DFT results

## monoclinic hafnium dioxide (P2$_1$/c), Fe at an interstitial site, charge-state-specific ground-state geometry
DD-r2SCAN results
remark: not checked against measurements
relaxation volume (charge state +1, electron reservoir at the VBM): 6.8 Å3
relaxation volume of the defect with charge +1, electron chemical potential at the CBM: 8.0 Å3

## alpha-aluminium oxide (R$\bar{3}$c), defect pair of a Hf atom occupying an Al lattice site and H at an interstitial site, charge-state-specific ground-state geometry
DD-r2SCAN results
remark: not checked against measurements
relaxation volume in charge state 0: 12.7 Å3
biaxial strain coefficient of the formation energy, (001) plane, tensile strain positive, charge state q = 0: -460 meV/%
dE_f/dε (uniaxial stress ∥ [100], tensile ε > 0, q = 0): -162 meV/%